We ran GGA-PBEsol on PbFCl-type FLaS (remark: doubtful) and found that its average electronic part of the relative permittivity is 5.804 and its n$_∞$ (orientational average) is 2.409. Experimentally, it has a refractive index of 2.06 (tetragonal, PbFCl type, least principal value, immersion).

We ran GGA-PBEsol on AgAuCu3In [P-3m1] (P-3m1 order with 0% unlike pairs) and found that its volume per atom is 14.7 Å³/atom.

When AlAg5Zn2 [I4/mmm] is calculated with PET-OMAD-S (machine-learned potential), the heat of formation is -0.06 eV per atom.

We ran SCAN on Tl5AuO2Se [P4/mmm] (remark: doubtful: it includes the strain energy of another functional's geometry) and found that its heat of formation is -0.32 eV per atom.

We ran r²SCAN+D3(BJ) on InSbTe$_3$ [Cmc2$_1$] and found that its computed bandgap is 0.22 eV.

We ran r²SCAN on LaAlTa$_2$O$_8$ (lanthanum aluminum tantalum oxide) [I$\bar{4}$] and found that its volumetric mass density is 7.829 g/cm^3, its average nearest-neighbour interatomic distance is 1.906 angstrom, its cell parameter a is 5.064 angstrom, its unit-cell edge length c is 10.85 angstrom and its average of the 8 shortest interatomic distances from the La site is 2.438 angstrom.

When K$_3$Tl$_2$Br$_5$ (potassium thallium bromide) [I4/mmm] is calculated with MACE-MPA-0 (machine-learned potential), the bulk elastic modulus is 15 GPa.

When HfS$_6$Se$_2$Sn$_3$ [P3m1] is calculated with DFT-LDA (remark: doubtful: it includes the strain energy of another functional's geometry), the heat of formation is -0.75 eV per atom.